Formula & Space group & Case & Functional & Remark & Result \\
\hline
titanium aluminum boride TiAlB4 & P6/mmm & 1/1 SL & r2SCAN+rVV10 & - & D(E) averaged from about 0.4 eV below to about 0.4 eV above EF 0.229 states/eV per atom \\
Ca-Zn compound Ca3Zn & P4/mmm & - & PBEsol & - & D(E) averaged from about 0.4 eV below to about 0.4 eV above EF 0.932 states/eV per atom \\
Ta-Zr-In-Al compound TaZrInAl & P4mm & - & WC & - & D(E) averaged from about 0.4 eV below to about 0.4 eV above EF 0.536 states/eV per atom \\
Ta-Ir-Rh-Zn compound TaIrRhZn & I-4m2 & - & OFR2 & - & D(E) averaged from about 0.4 eV below to about 0.4 eV above EF 0.301 states/eV per atom \\
Pd-Ru compound PdRu & P-3m1 & 2/2 SL & N12 & - & D(E) averaged from about 0.4 eV below to about 0.4 eV above EF 1.163 states/eV per atom \\
Ti2SeS & P-6m2 & 1/1 SL & LDA & - & D(E) averaged from about 0.4 eV below to about 0.4 eV above EF 0.405 states/eV per atom \\
ErPdAsP & P4/nmm & - & HSE06 & - & D(E) averaged from about 0.4 eV below to about 0.4 eV above EF 0.457 states/eV per atom; degree of spin polarisation around EF 11.65 %; maximum local spin moment 2.952 μ_B \\
neodymium yttrium gallium antimonide NdYGa4Sb2 & P4/mmm & 1/1 SL & HSE06 & - & D(E) averaged from about 0.4 eV below to about 0.4 eV above EF 0.304 states/eV per atom; degree of spin polarisation around EF 1.50 %; maximum local spin moment 2.852 μ_B \\
Zr-Ti-Sn compound Zr3Ti3Sn2 & P-6m2 & 1/1 SL & BEEF-vdW & - & D(E) averaged from about 0.4 eV below to about 0.4 eV above EF 1.201 states/eV per atom \\
Ti2Tc2NiPdAl2 & P-4m2 & 1 + 1 superlattice & mBEEF & doubtful: the average over energy may be far from the value at the Fermi level itself, and can even change the other way & D(E) averaged from about 0.4 eV below to about 0.4 eV above EF 0.254 states/eV per atom \\
La-Pt compound LaPt4 & I4/mmm & - & r2SCAN & - & D(E) averaged from about 0.4 eV below to about 0.4 eV above EF 1.024 states/eV per atom \\
Ba-Mg-Co-Ga compound BaMgCoGa2 & P4/mmm & - & PBEsol & - & D(E) averaged from about 0.4 eV below to about 0.4 eV above EF 0.513 states/eV per atom; Hill-averaged shear modulus GH 44.36 GPa; E_VRH 108.3 GPa; elastic tensor component C11 174.2 GPa; elastic tensor component C12 17.01 GPa; elastic tensor component C13 13.03 GPa \\
niobium iridium silicide NbIrSi & Pnma & - & HSE06 & - & D(E) averaged from about 0.4 eV below to about 0.4 eV above EF 0.207 states/eV per atom \\
Zr4S5Se2Te & P3m1 & - & rev-vdW-DF2 & - & D(E) averaged from about 0.4 eV below to about 0.4 eV above EF 0.244 states/eV per atom \\
FeB-type TiSi & Pnma & - & SCAN & - & D(E) averaged from about 0.4 eV below to about 0.4 eV above EF 0.372 states/eV per atom \\
Ba-Sr-Ni-Sn compound BaSrNi2Sn2 & P21/m & 2/2 SL & PBEsol & - & D(E) averaged from about 0.4 eV below to about 0.4 eV above EF 0.542 states/eV per atom \\